Simulation summary

bare Si(100), with buckled dimers (p(2×2)), F atom (bonded to Si; one of 2 alike) of intact adsorbed SiF2, coverage 0.85 per nm²
functional: r²SCAN+rVV10
F–Si bond length: 1.59 angstrom
z coordinate relative to the highest non-hydrogen atom of the slab without adsorbate: 2.7 angstrom

α-cristobalite SiO2(101) with 4.9 single silanols per nm², F atom (bonded to Si of the surface) of reacted GeF4 (split into F3GeHO (with OH from the slab, with no bond to the surface) and F (on Si)), coverage 0.61 per nm²
functional: r²SCAN+rVV10
remark: other products may be lower
length of the F-Si bond to the substrate: 1.59 angstrom
z coordinate relative to the highest non-hydrogen atom of the slab without adsorbate: -0.4 angstrom